DFT results

SrMg2Si2O7 (Imm2, orthorhombic) by GGA-PBEsol -> m_e* 0.40 m_0
CaSnTe2 (R-3m) by GGA-PBEsol -> atomic volume 31.7 Å³ per atom
V6Zn2C (I4/mmm, tetragonal) by GGA-PBEsol (remark: doubtful) -> 300 K lattice-scattering resistivity in the basal plane 77.81 μΩ-cm, phonon-induced electrical resistivity in the c direction at 300 K 73.26 μΩ-cm, EPC constant λ 0.285, conduction-electron mean free path at 300 K 3.264 nm
TiIrRhGa (F-43m) by DFT-LDA -> enthalpy of formation -0.81 eV/atom
fluorite-type SrCl2, +1.2% biaxial strain in the (111) plane by HSE -> computed direct gap E_g,dir 6.780 eV [experimental value: unstrained SrCl2 (Fm-3m): band gap = 7.5 eV]
NbMoS3Se (P3m1), -0.75% uniaxial strain along [11-20] by HSEsol -> computed band gap E_g 0.00 eV
Ta4Mo3 (R-3m) by HSE -> electronic DOS in a window of about ±0.2 eV centered on the Fermi energy 0.661 states/eV per atom
zircon-type YVO4 by r²SCAN -> enthalpy of formation -3.34 eV/atom
ZnGa2SiAs4 (I-42m, tetragonal), -2% biaxial strain in the (100) plane by HSE -> atomic volume 21.8 Å³ per atom
alpha-MgCl2 (R-3m, rhombohedral) by rev-vdW-DF2 (remark: doubtful) -> c-axis phonon thermal conductivity κ_ph at T = 300 K 1.387 W/(m K)
CdZnSe2 (Pmn21) by GGA-PBEsol (remark: without LO-TO splitting) -> highest Γ-point phonon frequency 213 cm⁻¹
Nb9Fe2Ru (C2/m, monoclinic) by PET-OMat-S (machine-learned potential) -> enthalpy of formation -0.04 eV/atom
BaZrAs2O8 (P-3, trigonal) by MS0 (remark: doubtful) -> m_e* 0.60 m_0
YLuGe2O7 (C2) by r²SCAN -> atomic volume 13.8 Å³ per atom
WGe2 (I4/mmm, tetragonal), -0.5% uniaxial strain along [110] by PET-MAD-S 1.6 (machine-learned potential) -> atomic volume 15.0 Å³ per atom
Li3Cl2At (Imm2, orthorhombic) by HISS -> atomic volume 24.7 Å³ per atom